DFT results

r2SCAN+rVV10 predicts that an unsupported (0001) film of hexagonal (P-3m1) La2O3, 4 cation layers thick (3.9 × 3.9 × 6.1 Å cell setting, -2% equibiaxial strain, adsorbate-free) (remark: not checked against measurements) has an average bond length of 3-fold coordinated surface O of 2.32 Å and an average Bader charge of surface O_3c of -1.36 e.

r2SCAN+rVV10 gives a free-standing (110)-cut slab of CaF₂-type CeO2 (Fm-3m) containing 8 cation planes (pristine surfaces, ε_biaxial = +2%) (remark: not checked against measurements) an average bond length of 3-fold coordinated surface O of 2.32 Å and an average Bader charge of surface O_3c of -1.16 e.

r2SCAN+rVV10 gives an unsupported (011) nanosheet comprising 8 cationic layers of m-Hf0.5Zr0.5O2 (P21/c) (hafnium and zirconium in alternating planes, 1 × (replacement of 3 O with 2 N) on each side per 38 Å² surface cell) (remark: not checked against measurements) a mean cation–O bond length for 3-coordinate O on the lower-vacuum-level side of 2.15 Å and an average Bader charge of O bonded to 3 cations at the surface with the lower vacuum level of -1.35 e.